Simulation summary

formula  system  theory  remark  result
Pm-3m TiIr3(100) on P-1 CaGe2O5(010)  -  r²SCAN+rVV10 with HSE06 band edges  this method failed a lab check: a barrier's change between two metals on one substrate  n-type Schottky barrier 0.87 eV; p-type Schottky barrier 3.80 eV
Al(001) on MgO(001) (rock salt structure)  -  r²SCAN+rVV10 with HSE06 band edges  -  n-type Schottky barrier 3.59 eV
triclinic HfZrO4(001)/body-centered cubic W(100) interface  -  r²SCAN+rVV10  this method missed its lab check  ion-clamped dielectric constant of the film perpendicular to its plane 4.52
Nb3Te4(10-10)/CaTiO3(100) interface  -  r²SCAN+rVV10  -  shortest interatomic distance across the interface 1.91 Å; interfacial dipole -0.18 eV
β-Al0.75Ga1.25O3/β-Al0.25Ga1.75O3 heterojunction on β-Al0.25Ga1.75O3(010)  -  a dielectric-dependent hybrid + spin-orbit coupling  -  conduction band offset of the second layer with respect to the first layer -0.535 eV; calculated bandgap of the first layer 5.848 eV; calculated bandgap of the second layer 5.310 eV
Cu3Lu–a-ZrO2 interface  -  r²SCAN with HSE06 band edges  a learned potential made the glass; doubtful  p-type Schottky barrier 4.184 eV
NiOs–a-HfO2 interface  -  r²SCAN with HSE06 band edges  a learned potential made the glass; doubtful  p-type Schottky barrier 3.465 eV
Si_Ge at the GeO2/Ge(001) heterointerface  incorporated dose: 1.55x10^14 at/cm2  r2SCAN  an idealized interface; this method failed its lab check  dopant segregation energy (interface minus Ge bulk) -3.83 eV; electron potential energy step due to the dopant, GeO2 side minus Ge side -0.02 eV